DFT results

| Compound | Symmetry | System | Method | Remark | Result |
|---|---|---|---|---|---|
| MgCdZn2O4 | #82 | - | DFT (PBEsol) | - | computed maximum gap around the Fermi energy 0.810 eV; computed highest occupied to lowest unoccupied eigenvalue gap 0.810 eV |
| MgV2O2F8 | - | isolated sheet | SOGGA | - | EA 6.2 eV |
| tantalum monoarsenide (TaAs) | #109 | vanadium atom occupying a Ta lattice site, 1 of 18 replaced | r2SCAN+D3(BJ)-ATM | - | substitutional energy 0.4 eV |
| Ba4BO7 | #1 | middle pair | DFT (r2SCAN) | - | closest separation of the B atom pair 3.404 Å |
| zinc metagermanate (ZnGeO3) | #62 | (100) face, 5.1 Å thick film | vdW-DF-C09 | - | EA 4.6 eV |
| Ag2Cu4Al (11-20) surface | #160 | 5.5 Å thick film | DFT (r2SCAN) | - | specific surface energy 1.3 J m-2 |
| ScPd2Ga | Fm-3m | - | HISS | - | D(E) averaged from about 0.4 eV below to about 0.4 eV above EF 0.371 states/eV per atom |
| Y3Pt4Ge4 | #12 | v_Ge^× (3-fold site), 33-atom supercell, referenced to the pure elements | DFT (r2SCAN) | - | E_f 2.2 eV |
| BeAg2SnTe2S2 | C2 | - | BEEF-vdW | - | V/N 27 Å³ per atom |
| Ba2SrIn | #123 | - | DFT-LDA | - | D(E) averaged from about 0.4 eV below to about 0.4 eV above EF 1.155 states/eV per atom |
| Ta3Mo5 | Cmmm | - | DFT (PBEsol) | - | D(E) averaged from about 0.4 eV below to about 0.4 eV above EF 0.559 states/eV per atom |
| LaCe3Ni4Bi4 | P-43m | - | DFT (r2SCAN) | doubtful: it includes the strain energy of another functional's geometry | E_form -0.7 eV/atom |
| TaPd | #129 | Sc_Ta, 1 of 16 replaced | DFT (PBEsol) | - | substitutional energy -0.8 eV |
| TiRh2Al8 | #71 | v_Rh^×, 33-atom supercell, referenced to the pure elements | r2SCAN+SOC | doubtful: it includes the strain energy of another functional's geometry | E_f 3.8 eV |
| K2NaBP2 | C2/m | neutral K vacancy (8-fold site), 36-atom cell | DFT (r2SCAN) | doubtful | net spin magnetisation per cell 0.276 μB; highest spin magnetic moment among all atomic sites 0.018 μB |
| Lu2SnTe | #122 | - | OFR2 | - | E_form -0.5 eV/atom |
| MgIn4Ga4 | #139 | - | r2SCAN+SOC | - | D(E) averaged from about 0.4 eV below to about 0.4 eV above EF 0.380 states/eV per atom |
| Li2AlBS4 | #82 | Ge_B, 1 of 8 replaced | SevenNet-l3i5 (machine-learned potential) | - | substitutional energy 0.3 eV |
| Ti2Bi (100) surface | #139 | 10.2 Å thick film | r2SCAN+SOC | - | computed bandgap 0.0 eV |
| Pb5Sn2Se7 | #12 | I_Se (site 4 of 4), 1 of 14 replaced | hybrid DFT (HSE06) | doubtful | substitutional energy 0.7 eV |
| Ba2AgO4 (001) surface | #139 | 19.3 Å thick film | hybrid DFT (HSE06) | doubtful: it includes the strain energy of another functional's geometry | specific surface energy 0.5 J m-2 |
| Rh3CuAl4 | #47 | Li_Cu, 1 of 4 replaced | r2SCAN+rVV10 | - | substitutional energy 0.0 eV |
| Mo3MnAl2C2 | P3m1 | (11-20) surface, 4.4 Å film | HISS | doubtful: it includes the strain energy of another functional's geometry | specific surface energy 2.4 J m-2 |
| CoSb2O6 | P-31m | - | MACE-MPA-0 (machine-learned potential) | not the ground state | B0 123 GPa |
| Ni3Te2Se4 (110) surface | #12 | 7.2 Å thick film | DFT (r2SCAN) | - | E_vac − EF 5.3 eV |
| Ti2Nb | - | (001) film, about 13 Å thick, with Zr for the outermost Ti | PBEsol+SOC | - | computed bandgap 0.0 eV |
| Zr6AuBi2 | #157 | Sc_Zr (11-fold site), 1 of 18 replaced | r2SCAN+SOC | doubtful: it includes the strain energy of another functional's geometry | substitutional energy -0.2 eV |
| Cd3HgS4 | #6 | - | DFT (r2SCAN) | - | unit-cell parameter a 6.787 Å; b 4.173 Å; c-axis length 7.219 Å |
| Ca2Au3Zn4Sn | #115 | B_i^×, 30-atom supercell, referenced to the pure elements | DFT (r2SCAN) | - | E_f 2.2 eV |
| FePt8 | - | thin (100)-oriented layer, ~8 Å thick ({110} of the parent cubic lattice), outermost Pt replaced by Pd | DFT (r2SCAN) | - | E_vac − EF 4.6 eV |
| Cu2CdGeSeTe3 (010) surface | #8 | 4.3 Å thick film | N12 | doubtful: it includes the strain energy of another functional's geometry | specific surface energy 0.2 J m-2 |
| MgRuNi2C | #123 | Fe_Ru, 1 of 6 replaced | r2SCAN+rVV10 | - | spin polarization near EF 7.95 %; net spin magnetisation per cell 1.393 μB; highest spin magnetic moment among all atomic sites 2.181 μB |